crystal, case, method, remark, smallest In-In separation within the cluster [Å], d_min to surface P [Å], total Bader charge of the cluster [e], sum of the Hirshfeld spin moments of the cluster atoms [μB], "cluster–support adhesion energy, E_adh (gas-phase cluster fixed in the adsorbed geometry as reference, positive for binding) [eV]"
cluster of 4 In atoms on the bare InP(110) surface, lowest heaped or upright form, r²SCAN+rVV10, "the heaped form may be barely stable, or a saddle", 3.13, 2.71, 1.10, 0.0, 4.08